Computed values

We ran DFT (PBEsol) on orthorhombic ordered MgP0.5Sb1.5 (space group Cmc2_1) (remark: without LO-TO splitting) and found that its highest-frequency Γ mode without LO–TO splitting is 328 cm^-1.
When trigonal Al6NP4As (space group P3m1) is calculated with MACE-MPA-0 (machine-learned potential) (remark: without LO-TO splitting), the highest-frequency Γ mode without LO–TO splitting is 680 cm^-1.
We ran EAM (force field) on TaMoPt8 (space group Cmmm) (remark: without LO-TO splitting) and found that its highest-frequency Γ mode without LO–TO splitting is 183 cm^-1.
When orthorhombic Al2STe2 (space group Imm2) is calculated with DFT (PBEsol) (remark: without LO-TO splitting), the highest-frequency Γ mode without LO–TO splitting is 461 cm^-1.
We ran rVV10 on C16H12N2O8PtS4 (space group P-1) (at 8 GPa) (remark: without LO-TO splitting) and found that its highest-frequency Γ mode without LO–TO splitting is 3213 cm^-1.
When MnIr2 (space group C2/m) is calculated with DFT (PBEsol) (remark: not the ground state; doubtful; without LO-TO splitting), the highest-frequency Γ mode without LO–TO splitting is 290 cm^-1.
We ran PET-MAD-S 1.6+D3(BJ) (machine-learned potential) on trigonal CsK2I3 (space group P-3m1) (remark: without LO-TO splitting) and found that its highest-frequency Γ mode without LO–TO splitting is 128 cm^-1.
When C10H16N4O4 (space group P21/c) (at 3 GPa) is calculated with optPBE-vdW (remark: without LO-TO splitting), the highest-frequency Γ mode without LO–TO splitting is 3146 cm^-1.
When rhombohedral LaSn2NbO6 (space group R-3) is calculated with SevenNet-0 (machine-learned potential) (remark: without LO-TO splitting), the highest-frequency Γ mode without LO–TO splitting is 663 cm^-1.
When V5Fe (space group Cmmm) is calculated with DFT (PBEsol) (remark: without LO-TO splitting), the highest-frequency Γ mode without LO–TO splitting is 320 cm^-1.
We ran PET-OMAD-S (machine-learned potential) on SrCaS4 (space group P4/nbm) (remark: without LO-TO splitting) and found that its highest-frequency Γ mode without LO–TO splitting is 471 cm^-1.
When spinel lithium molybdate is calculated with SevenNet-l3i5 (machine-learned potential) (remark: without LO-TO splitting), the highest-frequency Γ mode without LO–TO splitting is 853 cm^-1.